Relaxed structures from a DFT study of SiH3 adsorbed on Ru(10-15) precovered with 1.8 acac per nm²

They can include metastable forms and reference structures, such as a clean host or a free molecule. Learned potentials proposed many of the starting structures, and made any amorphous part.

A slab (C15H24O6Ru100Si), relaxed in rev-vdW-DF2 with the first 50 atoms held:
146
Lattice="14.2115 0 0 -6.4626 11.9131 0 0 0 25" pbc="T T F"
Ru 7.378 0.919 6
Ru 6.086 3.301 6
Ru 4.793 5.684 6
Ru 3.501 8.067 6
Ru 2.208 10.449 6
Ru 0.273 0.148 6.134
Ru -1.02 2.53 6.134
Ru -2.312 4.913 6.134
Ru -3.605 7.296 6.134
Ru -4.897 9.678 6.134
Ru 4.793 1.058 6.803
Ru 3.501 3.441 6.803
Ru 2.208 5.824 6.803
Ru 0.916 8.206 6.803
Ru -0.377 10.589 6.803
Ru 11.899 0.287 6.937
Ru 10.607 2.67 6.937
Ru 9.314 5.053 6.937
Ru 8.022 7.435 6.937
Ru 6.729 9.818 6.937
Ru 2.208 1.198 7.607
Ru 0.916 3.581 7.607
Ru -0.377 5.963 7.607
Ru -1.669 8.346 7.607
Ru -2.962 10.729 7.607
Ru 9.314 0.427 7.741
Ru 8.022 2.81 7.741
Ru 6.729 5.192 7.741
Ru 5.437 7.575 7.741
Ru 4.144 9.957 7.741
Ru -0.377 1.338 8.411
Ru -1.669 3.72 8.411
Ru -2.962 6.103 8.411
Ru -4.254 8.485 8.411
Ru -5.547 10.868 8.411
Ru 6.729 0.567 8.544
Ru 5.437 2.949 8.544
Ru 4.144 5.332 8.544
Ru 2.852 7.714 8.544
Ru 1.559 10.097 8.544
Ru 11.25 1.477 9.214
Ru 9.957 3.86 9.214
Ru 8.665 6.242 9.214
Ru 7.372 8.625 9.214
Ru 6.08 11.008 9.214
Ru 4.144 0.706 9.348
Ru 2.852 3.089 9.348
Ru 1.559 5.471 9.348
Ru 0.267 7.854 9.348
Ru -1.026 10.237 9.348
Ru 8.675 1.629 10.015
Ru 7.381 3.998 10.02
Ru 6.079 6.381 10.009
Ru 4.801 8.77 10.002
Ru 3.5 11.14 10.015
Ru 1.565 0.85 10.124
Ru 0.275 3.235 10.127
Ru -1.015 5.613 10.126
Ru -2.304 7.997 10.127
Ru -3.59 10.38 10.128
Ru 6.076 1.744 10.778
Ru 4.784 4.14 10.786
Ru 3.507 6.517 10.782
Ru 2.196 8.911 10.779
Ru 0.91 11.289 10.776
Ru 13.188 0.973 10.916
Ru 11.878 3.37 10.929
Ru 10.6 5.741 10.946
Ru 9.302 8.134 10.943
Ru 8.001 10.508 10.967
Ru 3.457 1.901 11.619
Ru 0.873 6.643 11.639
Ru -0.421 9.053 11.63
Ru -1.682 11.426 11.636
Ru 10.565 1.1 11.714
Ru 9.298 3.502 11.722
Ru 2.197 4.252 11.652
Ru 7.978 5.869 11.729
Ru 6.73 8.281 11.716
Ru 5.436 10.661 11.7
Ru 0.872 2.023 12.326
Ru -0.402 4.411 12.326
Ru -1.669 6.78 12.316
Ru -4.301 11.585 12.312
Ru -3.022 9.188 12.362
Ru 7.999 1.239 12.456
Ru 6.655 3.602 12.472
Ru 5.407 5.944 12.474
Ru 4.166 8.413 12.507
Ru 2.759 10.799 12.486
Ru 12.505 2.156 13.1
Ru 10.015 6.928 13.128
Ru 11.324 4.573 13.151
Ru 1.558 8.573 13.225
Ru 8.753 9.342 13.156
Ru 7.404 11.787 13.151
Ru 5.46 1.397 13.282
Ru 4.208 3.8 13.331
Ru 2.869 6.151 13.268
Ru 0.293 10.937 13.32
H 4.888 8.593 14.047
O -3.692 9.343 14.443
H 10.483 0.053 14.7
Si 3.296 8.075 14.718
H 3.559 6.345 14.846
O 7.763 8.649 14.833
H 9.66 1.864 14.864
H 1.493 2.126 14.892
C -3.487 8.052 14.887
H -1.337 8.245 14.866
H 6.612 6.196 15.041
O 13.664 0.12 15.137
C 12.511 0.793 15.136
C 11.42 3.137 15.138
C 4.421 0.777 15.18
C 12.56 2.238 15.243
O 3.904 3.144 15.245
H 9.328 3.569 15.221
O 11.649 4.449 15.169
O -0.054 11.376 15.2
H -2.534 11.711 15.157
C 5.88 0.728 15.272
C 9.627 7.211 15.313
C 8.243 7.542 15.296
C 3.559 1.889 15.354
C 9.999 2.729 15.449
H 5.162 10.799 15.406
C 4.836 11.847 15.431
H -0.695 2.694 15.52
C -2.133 7.847 15.516
C 2.12 1.656 15.678
H -1.946 6.784 15.719
H 1.851 0.598 15.76
H 7.698 1.675 15.895
H 9.914 6.306 15.855
C 7.233 6.593 15.869
H 6.236 2.685 16.126
H 3.751 8.346 16.121
C 6.64 1.665 16.176
H 10.899 0.164 16.432
H 7.696 5.749 16.395
H 9.915 2.483 16.523
H 6.56 7.141 16.545
H -2.093 8.408 16.467
H 1.884 2.177 16.621
H 6.562 1.3 17.216

A slab (C15H24O6Ru100Si), relaxed in rev-vdW-DF2 with the first 50 atoms held:
146
Lattice="14.2115 0 0 -6.4626 11.9131 0 0 0 25" pbc="T T F"
Ru 7.378 0.919 6
Ru 6.086 3.301 6
Ru 4.793 5.684 6
Ru 3.501 8.067 6
Ru 2.208 10.449 6
Ru 0.273 0.148 6.134
Ru -1.02 2.53 6.134
Ru -2.312 4.913 6.134
Ru -3.605 7.296 6.134
Ru -4.897 9.678 6.134
Ru 4.793 1.058 6.803
Ru 3.501 3.441 6.803
Ru 2.208 5.824 6.803
Ru 0.916 8.206 6.803
Ru -0.377 10.589 6.803
Ru 11.899 0.287 6.937
Ru 10.607 2.67 6.937
Ru 9.314 5.053 6.937
Ru 8.022 7.435 6.937
Ru 6.729 9.818 6.937
Ru 2.208 1.198 7.607
Ru 0.916 3.581 7.607
Ru -0.377 5.963 7.607
Ru -1.669 8.346 7.607
Ru -2.962 10.729 7.607
Ru 9.314 0.427 7.741
Ru 8.022 2.81 7.741
Ru 6.729 5.192 7.741
Ru 5.437 7.575 7.741
Ru 4.144 9.957 7.741
Ru -0.377 1.338 8.411
Ru -1.669 3.72 8.411
Ru -2.962 6.103 8.411
Ru -4.254 8.485 8.411
Ru -5.547 10.868 8.411
Ru 6.729 0.567 8.544
Ru 5.437 2.949 8.544
Ru 4.144 5.332 8.544
Ru 2.852 7.714 8.544
Ru 1.559 10.097 8.544
Ru 11.25 1.477 9.214
Ru 9.957 3.86 9.214
Ru 8.665 6.242 9.214
Ru 7.372 8.625 9.214
Ru 6.08 11.008 9.214
Ru 4.144 0.706 9.348
Ru 2.852 3.089 9.348
Ru 1.559 5.471 9.348
Ru 0.267 7.854 9.348
Ru -1.026 10.237 9.348
Ru 8.668 1.624 10.023
Ru 7.382 4.005 10.021
Ru 6.086 6.387 10.016
Ru 4.797 8.774 10.02
Ru 3.502 11.148 10.001
Ru 1.572 0.857 10.132
Ru 0.277 3.24 10.137
Ru -1.02 5.604 10.117
Ru -2.305 8.003 10.116
Ru -3.604 10.377 10.126
Ru 6.065 1.763 10.778
Ru 4.785 4.14 10.778
Ru 3.491 6.517 10.799
Ru 2.189 8.911 10.791
Ru 0.908 11.282 10.79
Ru 13.174 0.975 10.948
Ru 11.893 3.367 10.936
Ru 10.582 5.745 10.941
Ru 9.303 8.123 10.931
Ru 8.007 10.506 10.949
Ru 3.486 1.896 11.633
Ru 0.905 6.646 11.619
Ru -0.39 9.068 11.649
Ru -1.691 11.392 11.61
Ru 10.566 1.099 11.725
Ru 9.287 3.495 11.736
Ru 2.204 4.26 11.663
Ru 7.994 5.884 11.73
Ru 6.714 8.264 11.706
Ru 5.421 10.643 11.728
Ru -0.438 4.411 12.349
Ru -3.008 9.176 12.322
Ru -4.273 11.507 12.312
Ru 0.872 1.99 12.371
Ru -1.72 6.814 12.427
Ru 7.933 1.235 12.475
Ru 6.698 3.64 12.461
Ru 5.372 5.991 12.484
Ru 4.098 8.388 12.477
Ru 2.792 10.817 12.471
Ru 11.248 4.551 13.118
Ru 9.951 6.959 13.148
Ru 8.709 9.318 13.099
Ru 7.44 11.737 13.143
Ru 12.546 2.228 13.155
Ru 2.918 6.21 13.247
Ru 5.423 1.435 13.272
Ru 4.163 3.841 13.325
Ru 1.657 8.614 13.312
Ru 0.339 11.003 13.345
Si 0.187 6.811 13.936
H -1.601 7.228 14.062
O 0.635 1.266 14.447
H 0.511 8.421 14.585
O 10.277 5.538 14.794
O 8.827 7.956 14.754
O 6.341 11.21 14.827
C -0.347 2.115 14.911
H 1.004 3.789 15.037
H -2.605 9.606 14.978
H 6.093 7.961 15.058
H 3.667 11.459 15.101
C 4.359 0.926 15.198
H 3.273 1.068 15.187
O 4.365 3.308 15.204
O -0.444 11.072 15.241
C 12.118 0.276 15.312
C 12.558 1.628 15.316
C 5.13 2.169 15.255
H 0.175 6.135 15.272
C -1.67 11.499 15.358
H 9.548 3.113 15.581
C 0.226 3.299 15.642
C 8.039 7.336 15.586
H 6.957 3.17 15.729
C 9.412 5.233 15.72
C -2.676 10.441 15.702
H -3.707 10.818 15.717
H 11.963 2.323 15.908
H -0.552 4.033 15.889
C 6.769 8.029 15.936
C 4.335 11.813 15.912
H 6.997 1.405 16.046
C 6.377 2.31 16.091
C 8.35 6.064 16.095
H 6.94 9.104 16.1
H 10.313 0.734 16.433
C 9.613 3.895 16.359
H 0.697 2.947 16.578
H 4.47 10.963 16.598
H -2.42 10.025 16.691
H 10.627 3.851 16.789
H 7.666 5.666 16.845
H 6.269 7.574 16.799
H 6.09 2.498 17.143
H 8.879 3.692 17.148
